DFT results

crystal, case, theory, remark, result
model structure 3 for the SiO2-on-Si(001) system, Si atom (bonded to 1 O at 1.64 Å and 3 Si at 2.32 to 2.35 Å; 2.9 Å from the defect's centre; 2.4 Å into the Si from the interface) at a regular Si-Si bond with added F (charge +1; 0.6 Å into the Si from the interface) in a stack, r2SCAN ΔSCF on HSE06 geometries, "atoms' shifts narrowly missed their lab check; one small model of the interface; the passivant doesn't stay bonded at the defect; the named bond stays whole, and another breaks; the frozen core made Si's shifts 12% too large in test molecules", core-level Si 2p binding-energy shift (relative to the mean line inside the Si without the defect) 0.85 eV
amorphous Ga-Zn oxide (Ga:Zn = 1:2), "Zn atom (bonded to 5 O; 3.85 Å from the defect) at an O vacancy holding two H (charge +2; as one H on metal and a hydroxyl; the missing O was bonded to 1 Ga and 3 Zn; nearest metals Ga at 1.9 Å, Zn at 1.9 Å, Zn at 2.1 Å, Zn at 2.8 Å and Zn at 3.3 Å)", HSE06 on r2SCAN geometries, such values missed their lab check; a learned potential made the glass, quadrupole coupling C_Q of ⁶⁷Zn -24.6 MHz
electron-impact dissociative attachment of WO2Cl gas forming WOCl and O⁻, -, CCSD(T)//ωB97X-D3(BJ), not checked against measurements; some of this molecule's thresholds have a large triples correction, thermochemical threshold energy at 0 K 5.72 eV
gaseous AsH2(SMe), name: (methanethiolato)arsine, B2GP-PLYP-D3(BJ)//ωB97X-D3(BJ), not checked against measurements, vertical ionization energy 8.98 eV; adiabatic ionization energy 8.54 eV; adiabatic electron affinity 0.06 eV; anion vertical detachment energy 1.13 eV